Calculated properties

When diffusion of the interstitial F in bulk θ-CuAl2 is calculated with DFT (PBEsol) (remark: the same calculation in r2SCAN missed its lab check), the migration energy barrier is 0.24 eV.
We ran PBEsol on r2SCAN geometries on Y on Si's site in RhSi (Pnma) (remark: not checked against measurements) and found that its Y impurity formation energy, referenced to bulk Y and bulk Si is 2.18 eV.
We ran PBEsol on HSE06 geometries on S on O's site next to interstitial F in monoclinic HfO2 (P21/c) (charge 0, spin 1/2, on the O site with 3 Hf at a mean 2.08 Å, about C1 symmetry, nucleus: F with 3 Hf at 2.24 to 2.52 Å, 4 O at 2.38 to 2.55 Å and 1 S at 2.54 Å, part of the defect, 2.54 Å from the atom with the most spin) (remark: this charge is never the stable one) and found that its Voronoi spin population of the atom is 0.019 electrons.
We ran r2SCAN with semicore states on an O atom (bonded to 2 Ga and 1 Zn at 1.80 to 1.95 Å) in amorphous gallium-zinc oxide (1:1 Ga:Zn) (quenched sample no. 6, free of defects) (remark: such values missed their lab check; a learned potential made the glass) and found that its oxygen-17 quadrupolar coupling C_Q is 5.01 MHz.
When the band of the symmetric Mo-Cl stretch of Cl bonded to Mo (mixed with the skeletal bend at Mo bonded to two Cl and three O; torsion of OH bonded to Si; one mode per cell) at the reacting site after the step O-MoOCl3* + H2O → O-MoOCl2(OH)* + HCl (earlier: MoOCl4 binds at O-H and loses Cl as HCl) on (101) surface of α-cristobalite SiO2 with 4.9 Q³ silanols/nm² (cell area 1.6 nm²) is calculated with r2SCAN+rVV10 (remark: the product may have lower forms), the average bond length for the stretching mode is 2.369 angstrom and the Cartesian IFC between the bonded atoms in the bond direction is 7.5 eV/Å².
When WF6 adsorbed on chlorinated α-Al2O3(0001), with 5.1 terminal Cl and 5.1 bridging OH per nm² (coverage 0.73 per nm², reacted: WF6Cl (with Cl from the surface, on Al)) is calculated with RPBE-D3//r2SCAN+rVV10 (remark: not checked against measurements; other products may be lower), the reactive adsorption energy from the gas (negative if exothermic) is 0.08 eV.
When an O atom (bonded to 1 In, 1 Ga and 1 Zn; 2.92 Å from the defect) at an O vacancy (charge 0; the missing O was bonded to 4 In; nearest metals In at 1.8 Å, In at 2.1 Å, In at 2.4 Å, In at 2.6 Å and In at 3.8 Å) in amorphous In-Ga-Zn oxide (In:Ga:Zn = 3:1:1) is calculated with LAK on r2SCAN geometries (remark: such values missed their lab check; a learned potential made the glass), the oxygen-17 quadrupolar coupling C_Q is 4.27 MHz.
We ran DD-r2SCAN on a vacancy of O in MgO (Fm-3m) (net spin 1 μB at charge +1 and 0 μB at charge 0) (remark: such values missed their lab check) and found that its 0 K emission peak width (FWHM) for capture of a CBM electron by the +1 charge state is 0.70 eV and its PL band width W(0 K) for hole capture by the 0 state is 0.72 eV.
When a Ga atom (bonded to 4 O; 3.70 Å from the defect) at an O vacancy with one H 2.6 Å away (charge -1; as H on metal; the missing O was bonded to 1 Ga and 3 Zn; the metals nearest to the vacant site are Ga at 1.5 Å, Zn at 1.7 Å, Zn at 1.8 Å, Zn at 3.0 Å and Ga at 3.3 Å) in amorphous multicomponent oxide with In, Ga and Zn cations in a mole ratio of 1:3:2 is calculated with HSE06 on r2SCAN geometries (remark: such values missed their lab check; a learned potential made the glass; metals trap two of the electrons, and in HSE06 such forms are almost never as stable as charge +1), the quadrupole interaction constant C_Q of the ⁷¹Ga nucleus is -18.7 MHz.
When Ru growth on Ru(10-11) by thermal ALD, half-cycle A: Ru(dmbd)(CO)3, half-cycle B: HCOOH (doses: 10 Pa for 2 s then 100 Pa for 10 s, with 5 s purges, dmbd: 2,3-dimethylbutadiene) is calculated with a mean-field microkinetic model on r2SCAN+rVV10//rev-vdW-DF2 (worse than guessing on published processes) (remark: this model missed its lab check; the precursor already loosens a ligand as it lands; the model has no sink for the precursor's carbon, so any that stays limits growth), the lower bound of the atomic layer deposition temperature window, scanned over 50–400 °C is 375 °C.
We ran optB88-vdW//rev-vdW-DF2 on the reaction MoH2(EtCp)2* + O* → MoH2(EtCp)* + cyclo[C(CH2CH3)(O)CHCHCHCH]* on Mo(110) precovered with 9.1 O per nm² (surface cell area 1.75 nm²) (remark: the same calculation in rev-vdW-DF2 missed its lab check on clean surfaces' barriers; an adsorbate's ring lies on the surface, and has nearly left its metal; the barrier may be too low, as DFT didn't follow the whole path; DFT didn't follow the whole path) and found that its ETS − EIS, with the reactants adsorbed separately as the initial state is 1.86 eV.
When the second transition state in the aqueous cleavage of the Ge-N bond of GeF3-NH2 (a cluster model of the oxidised surface of a nitride of Ge) by OH⁻ (3 further explicit waters, etchant at 1 mol/L, associative path; at this point: Ge-O forms) is calculated with B3LYP-D4/C-PCM, the interatomic distance r(Ge-N) for the bond to the departing group is 1.867 angstrom, the imaginary frequency magnitude is 84 cm-1, the interatomic distance r(Ge-O) for the developing bond is 2.735 angstrom and the angle of the bond being formed to the leaving-group bond is 80 °.
When an O atom (bonded to 1 In and 2 Ga; to 1 In and 3 Ga without the defect; 2.10 Å from the defect) at an O vacancy holding two H (charge 0; as two H on metals; the missing O was bonded to 1 In, 1 Ga and 2 Zn; nearest metals Zn at 1.9 Å, Zn at 2.0 Å, In at 2.2 Å, Ga at 2.3 Å and Ga at 3.6 Å) in amorphous In-Ga-Zn oxide (In:Ga:Zn = 1:4:1) is calculated with r2SCAN meta-GGA (remark: such values missed their lab check; a learned potential made the glass; includes a lasting rearrangement of the glass), the oxygen-17 quadrupolar coupling C_Q is 5.65 MHz and the ηQ is 0.58.
When the 7-cation-layer free-standing (0001) slab of hexagonal wurtzite AlN (P63mc) (2×2 slab, 3 OH⁻ on the positive face and 3 H⁺ on the negative face, 1 La on the Al sublattice per 33 Å² cell, in the outermost cation layer next to the H⁺-covered face) is calculated with r2SCAN on r2SCAN+rVV10 geometries (remark: not checked against measurements; includes a lasting rearrangement of the host), the solution energy (taking up rock-salt LaN and giving off wurtzite AlN) is 1.527 eV per La.
When the reaction Ni(Me-amd)2(g) + 1/3 Si3H8(g) → NiSi(s) + 2 CH3NC(CH3)NCH2(g) + 7/3 H2(g) (Me-amd: N,N'-dimethylacetamidinate) is calculated with ωB97M(2) with measured sublimation enthalpies and rev-vdW-DF2's formation energy of the solid (remark: the same calculation in ωB97M-V missed its lab check), the enthalpy of reaction at 298 K is 0.98 eV.
When the reaction Y-O + HCl → Y-Cl + H-O of one molecule with one Y-O bond in non-crystalline Y2O3 (min. found across such bonds) is calculated with r2SCAN+rVV10 (remark: this method missed its lab check on reaction energies; a learned potential made the glass; the search is unsure in glasses with a metal; the attacked bond doesn't fully break; includes a lasting rearrangement of the glass; includes a settling of the glass itself), the energy of the product minus that of the free molecule plus the empty glass is -2.29 eV.